Simulation summary

| Compound | Space group | Case | Functional | Remark | Highest zone-center phonon frequency [cm⁻¹] |
|---|---|---|---|---|---|
| TaLi3O4 | Pmn2_1 | - | r2SCAN | without LO-TO splitting | 848 |
| InAgLa6 | P-6m2 | - | PBEsol | without LO-TO splitting | 135 |
| MgZnSeTe | R3m | - | vdW-DF-cx | without LO-TO splitting | 279 |
| Al2InYN4 | C2/m | - | PBEsol | without LO-TO splitting | 637 |
| Al2AsN | P4/mmm | -4.5% uniaxial strain along [100] | PBE+D3(BJ) | without LO-TO splitting | 471 |
| In2O | Pn-3m | - | PBE | without LO-TO splitting | 257 |
| L10 FeNi | P4/mmm | sheared by +5.4% between the [110] and [001] axes | EAM (force field) | without LO-TO splitting | 564 |
| BiLi6NaO6 | R-3m | - | MACE-MPA-0 (machine-learned potential) | without LO-TO splitting | 584 |